Calculated properties

When Tm5Sb3 (thulium antimonide) (space group Pnma, No. 62) is calculated with r2SCAN+rVV10, the mean atoms-in-molecules (AIM) basin volume for Tm is 19.0 Å^3 and the mean atoms-in-molecules (AIM) basin volume for Sb is 38.0 Å^3. When intermetallic Zn3In (space group Cmcm, No. 63) is calculated with DFT-r2SCAN, the imaginary part of the interband dielectric function at 3 eV is 7.3 and the imaginary part of the interband dielectric function at 5 eV is 1.2. When PaRu3H (protactinium ruthenium hydride) (space group Pm-3m, No. 221) is calculated with DFT-r2SCAN, the unscreened Drude plasma energy is 6.97 eV, the lowest-energy plasmon is 12.26 eV, the Q_LSP (−ε′/ε″) at 633 nm is 0.13, the solar absorptance of an opaque sample is 36 %, the daylight transmittance of a 10 nm film is 24 % and the average interband ε₂ between 800 and 2500 nm is 43. When zirconium pentatelluride (space group Cm, No. 8) is calculated with r2SCAN shifted to the HSE06 gap + spin-orbit coupling, the long-wavelength index of refraction is 4.90, the ε∞ is 24.0, the n(589 nm) is 3.63, the long-wavelength refractive-index anisotropy is 2.506, the double refraction for 589 nm light is 0.388 and the energy at which direct absorption first reaches 1 per micrometre is 0.62 eV. We ran r2SCAN+rVV10 on ordered ZrGe0.5Si0.5Te (space group P-4m2, No. 115) and found that its wavelength of the dip in reflectivity is 740 nm and its reflectance at the local minimum of the reflection spectrum is 35 %. When CoMnP4O12 (space group C2/c, No. 15) is calculated with r2SCAN+U, the single-crystal elastic constant C11 is 78.4 GPa, the single-crystal elastic constant C12 is 39.3 GPa, the single-crystal elastic constant C13 is 41.3 GPa, the single-crystal elastic constant C22 is 131 GPa, the single-crystal elastic constant C23 is 60.8 GPa and the single-crystal elastic constant C33 is 85.9 GPa. When intermetallic RuAl5 (space group I4/mcm, No. 140) is calculated with DFT-r2SCAN, the imaginary part of the interband dielectric function at 0.5 eV is 48, the imaginary part of the interband dielectric function at 0.75 eV is 26, the imaginary part of the interband dielectric function at 1 eV is 19, the imaginary part of the interband dielectric function at 1.25 eV is 23, the imaginary part of the interband dielectric function at 1.5 eV is 20 and the imaginary part of the interband dielectric function at 2 eV is 21. When CoPdTe4 (cobalt palladium telluride) (space group C2/m, No. 12) is calculated with r2SCAN+rVV10, the unscreened Drude plasma energy is 4.16 eV, the minimum Drude plasma frequency over polarization directions is 3.27 eV, the lowest-energy plasmon is 18.20 eV, the Q_LSP (−ε′/ε″) at 633 nm is 0.22, the solar absorptance of an opaque sample is 38 % and the daylight transmittance of a 10 nm film is 22 %. We ran DFT-r2SCAN on intermetallic YFeSn2 (space group P-1, No. 2) and found that its single-crystal elastic constant C11 is 100 GPa, its single-crystal elastic constant C12 is 34.8 GPa, its single-crystal elastic constant C13 is 66.8 GPa, its single-crystal elastic constant C22 is 80.8 GPa, its single-crystal elastic constant C23 is 54.7 GPa and its single-crystal elastic constant C33 is 126 GPa. We ran DFT-r2SCAN on Rb3K2OsO6 (rubidium potassium osmium oxide) (space group C2/m, No. 12) and found that its average net Bader charge per Rb atom is 0.83 e, its average net Bader charge per K atom is 0.83 e, its average net Bader charge per Os atom is 2.72 e and its average net Bader charge per O atom is -1.15 e. We ran DFT-r2SCAN on Na2HoTmS4 (sodium holmium thulium sulfide) (space group P2/m, No. 10) (remark: 4f levels left out) and found that its energy above hull (E_hull) is 0.0 meV atom⁻¹ and its crystal density is 4.77 g/cm³. When beryllia (space group P63/m, No. 176) is calculated with DFT-r2SCAN, the electron effective mass is 0.66 m_e. We ran DFT-r2SCAN on rubidium dimolybdate (space group Ama2, No. 40) and found that its E(VB) − E(VB−1) is 0.00 eV. When C17H22O5S (space group P1) is calculated with r2SCAN+rVV10, the average net Bader charge per C atom is 0.28 e, the average net Bader charge per H atom is 0.06 e, the average net Bader charge per O atom is -1.18 e and the average net Bader charge per S atom is -0.03 e. We ran DFT-HSE06 on CaYbI4 (calcium ytterbium iodide) (space group P2/m, No. 10) and found that its calculated minimum direct energy gap is 3.01 eV, its calculated SOC-corrected band gap is 2.40 eV and its calculated smallest direct gap including spin–orbit coupling (SOC) is 2.40 eV. When Ni9IrGe2 (nickel iridium germanide) (space group P4/mmm, No. 123) is calculated with DFT-r2SCAN, the CIE L* is 85, the redness (a*) is 0.00, the color parameter b* is 4 and the C* is 4. We ran DFT-HSE06 on intermetallic NiRh2Pt (space group I4/mmm, No. 139) and found that its calculated bandgap energy is 0.00 eV. We ran r2SCAN+U on Ba2LaCu2CoO7 (space group Pmmm) and found that its single-crystal elastic constant C44 is 55.7 GPa, its single-crystal elastic constant C55 is 43.6 GPa and its single-crystal elastic constant C66 is 85.9 GPa. We ran DFT-HSE06 on C14H15N3O4 (space group P-1) and found that its calculated minimum direct energy gap is 2.63 eV and its calculated SOC-corrected band gap is 2.62 eV. We ran r2SCAN+rVV10 on PbTiO3 (space group C2/m) and found that its mdh* is 8.8 m_e, its hole effective density of states (Nv) at 300 K is 6.5e+20 cm^-3 and its E(VB) − E(VB−1) is 0.31 eV. When NH4Ti(C2O4)2·2H2O (space group P6422) is calculated with r2SCAN+U+rVV10, the mean atoms-in-molecules (AIM) basin volume for N is 15.5 Å^3, the mean atoms-in-molecules (AIM) basin volume for H is 2.2 Å^3, the mean atoms-in-molecules (AIM) basin volume for Ti is 8.5 Å^3, the mean atoms-in-molecules (AIM) basin volume for C is 5.1 Å^3 and the mean atoms-in-molecules (AIM) basin volume for O is 16.0 Å^3. We ran r2SCAN shifted to the HSE06 gap on BaSrPdF6 (space group Aea2) and found that its long-wavelength index of refraction is 1.55, its ε∞ is 2.41, its n(589 nm) is 1.57, its long-wavelength refractive-index anisotropy is 0.032, its double refraction for 589 nm light is 0.035 and its Abbe's number is 62. We ran DFT-r2SCAN on Ba2Rh5Ge4 (barium rhodium germanide) (space group Fmmm, No. 69) and found that its real dielectric function ε1(633 nm) is 0.76 and its dielectric loss factor ε″ at 633 nm wavelength is 13. When Ba2In2Sb2P (space group P-1, No. 2) is calculated with r2SCAN+rVV10, the CIE L* is 73, the redness (a*) is 1, the color parameter b* is -1 and the C* is 1.